[TASK on r2SCAN+rVV10 geometries] 2H-WS2 (P63/mmc) with F on 2.08% of the S sites (7.7×10²⁰ cm⁻³), bulk layered crystal, periodic array of neutral dopants, at the undoped r2SCAN+rVV10 lattice, site symmetry m, no spin-orbit coupling (remark: not checked against measurements; another form is close in energy, and other methods may prefer it): fraction of the conduction band edge state on fluorine = 0.5 %, exchange splitting of the conduction band minimum (minority minus majority spin) = -0.007 eV